First-principles data

Q: What does PBE give for the (100) surface of tetragonal rutile VO2 (11.4 Å film) (remark: doubtful)?
A: The electron work function is 5.54 eV.
Experiment gives VO2 (P21/c) a work function of 4.81 eV.

Task: estimate the r²SCAN+D3(BJ) result for a two-dimensional (2D) nanosheet of monoclinic HfTiSe2Te2 [Pm, monoclinic] (1 layer) (remark: doubtful).
Answer: electron work function 4.97 eV

Q: What does PBEsol give for the (10-10) surface of hcp Hf (16.4 Å film)?
A: The electron work function is 3.99 eV.
As measured, Hf (hcp, P63/mmc) has a work function of 3.9 eV (photoemission).

Task: estimate the rev-vdW-DF2 result for a two-dimensional (2D) nanosheet of rhombohedral GeSb2S2Te2 [R3m, rhombohedral] (2 layers) (remark: doubtful).
Answer: electron work function 5.18 eV